Computed values

At the r²SCAN+rVV10 level, BrCl₄CsTh [P2₁/c] shows a mass per unit volume of 4.12 g/cc, a signed distance to the hull of all other phases (positive above) of 20 meV per atom and an E_coh of 4.43 eV atom⁻¹.
At the DFT-r2SCAN level, intermetallic WOsPt [Pnma] shows a mass per unit volume of 21.01 g/cc, a signed distance to the hull of all other phases (positive above) of 136 meV per atom, an E_coh of 7.32 eV atom⁻¹ and a density of states at the Fermi energy of 0.80 per eV per atom.